Computed values

SrLaO2At (space group #11) by r2SCAN+rVV10 shifted to the HSE06 gap → n_∞ 2.01, electronic dielectric constant 4.05, n(589 nm) 2.07, long-wavelength birefringence 0.074, optical birefringence at 589 nm 0.085, Abbe's number 23
Hf2TiC3 (space group Pnma) by r²SCAN → Fermi-level DOS projected onto Hf 5d orbitals (per eV per Hf atom) 0.073, Fermi-level DOS projected onto Ti 3d orbitals (per eV per Ti atom) 0.13, Fermi-level DOS projected onto C 2p orbitals (per eV per C atom) 0.14
La3ScSb2 (space group Immm) by r2SCAN+rVV10 → D(E_F) with spin-orbit interaction 0.86 per eV per atom
K2NaNpBr8 (space group #10) by r2SCAN+rVV10 → effective mass of holes in the c direction 6.9 m_0
CuFe5(PO4)6 (space group #146) by r2SCAN+U → site-projected magnetic moment of Cu -1.05 μ_B
MgGaSn2 (space group #123), Sn-119 Moessbauer spectrometry by r²SCAN → tin isomer shift referenced to SnO2 or CaSnO3 2.62 mm/s, QS(Sn) 0.52 mm/s, main component V_zz of the EFG tensor at Sn -6.27 ×10²¹ V/m², asymmetry parameter of the electric field gradient at Sn 0.00
Ba2Au3P (space group Pmm2) by r²SCAN → ⟨q_Bader⟩(Ba) 1.38 e, ⟨q_Bader⟩(Au) -0.67 e, ⟨q_Bader⟩(P) -0.75 e
Ba8Cu8O19 (space group P1) by r²SCAN → formation energy -1.8 eV/atom